Computed values

According to PBEsol, Se incorporated on the P sublattice in Nb2PN in P63/mmc, No. 194 (with 25% selenium) has a density of states within about 0.4 eV of the Fermi level of 0.521 states/eV per atom.